A (100) film of TaSiP (thickness ≈ 8 Å, indices referred to the ordered cell, Nb substituted for the outermost Ta) was studied in DFT-PBEsol, where its work function φ equals 4.7 eV.

Within DFT-r2SCAN, a freestanding sheet of Nb₃ReSe₈ (space group Cm) (2 ML) is found to have a work function φ of 5.4 eV.

Within DFT-r2SCAN, the (001) surface of IrCo (space group I41/amd) (9.3 Å film) (remark: doubtful) is found to have a work function φ of 5.1 eV.

Within DFT (LDA), a sheet of HfSeTe (space group P21/m) (1 layer) is found to have a work function φ of 5.1 eV.

a Fe$_{5}$Pt$_{2}$PdNi$_{2}$(110) slab (space group Pmmm) (4.3 Å thick) was studied in DFT-HSE06, where its work function φ equals 4.6 eV.

Within vdW-DF-cx, an Ag$_{3}$Zn$_{4}$Al$_{4}$(100) slab (space group P-1) (4.7 Å thick) is found to have a work function φ of 4.1 eV.

Within DFT-r2SCAN, a Pt$_{3}$Cu(110) slab (space group P4/mmm) (7.7 Å thick) is found to have a work function φ of 5.5 eV.

Within DFT-PBEsol, a ScZnIn(11-20) slab (space group P6$_{3}$mc) (4.5 Å thick) is found to have a work function φ of 4.2 eV.

Within TASK, a SrAu$_{5}$Ga(100) slab (space group I-4m2) (7.1 Å thick) is found to have a work function φ of 4.1 eV.

A (11-20) film of Y4PdCu2Zn (about 7 Å thick ({110} on the underlying cubic axes), with Au for the outermost Cu) was studied in rev-vdW-DF2, where its work function φ equals 3.6 eV.

Within vdW-DF3-opt1, a (110) film of CaY$_{2}$Ru (thickness ≈ 10 Å, indices referred to the ordered cell, Sr substituted for the outermost Ca) is found to have a work function φ of 3.1 eV.

a ScAu$_{5}$(10-10) slab (space group P-62m) (13.0 Å thick) was studied in DFT-r2SCAN, where its work function φ equals 4.7 eV.

Within TASK, an AgAl$_{6}$(11-20) slab (space group R-3m) (7.2 Å thick) is found to have a work function φ of 3.8 eV.

a Ba$_{2}$SrCa(11-20) slab (space group R3m) (6.2 Å thick) was studied in DFT-r2SCAN, where its work function φ equals 2.5 eV.

The (11-20) surface of Sc4PdZnGa2 (space group R-3m) (4.7 Å film) was studied in DFT-PBEsol, where its work function φ equals 3.6 eV.

The (11-20) surface plane of scandium polonide (ScPo) (space group P6$_{3}$/mmc) (4.0 Å thick) was studied in DFT (LDA), where its work function φ equals 3.7 eV.